With SevenNet-l3i5 (machine-learned potential), we obtain for Ni3Cu in P4/mmm a cell volume per atom of 11.0 A^3/atom.